Ga$_{5}$NAs$_{4}$ (I-4, no. 82) by r2SCAN meta-GGA => heat of formation -0.40 eV/atom
NbTi$_{3}$N$_{2}$ (Imm2, no. 44) by PET-OMat-S (machine-learned potential) => heat of formation -1.21 eV/atom
AlGa3P4 (P3m1) by revTPSS (remark: doubtful: it includes the strain energy of another functional's geometry) => heat of formation -0.42 eV/atom
ZnMg$_{3}$O$_{4}$ (C2/m, no. 12) by DFT (PBEsol) => heat of formation -2.42 eV/atom
Sn$_{2}$Ti (I4/mcm, no. 140) by r²SCAN+D3(BJ)+SOC => heat of formation -0.22 eV/atom
Rh$_{7}$Ti (Fm-3m, no. 225) by r2SCAN meta-GGA => heat of formation -0.36 eV/atom
Mg5Se2Te3 (I-4m2) by MACE-MPA-0 (machine-learned potential) => heat of formation -1.03 eV/atom
TaRu2Co (P4/mmm) by PET-OMat-S (machine-learned potential) => heat of formation -0.19 eV/atom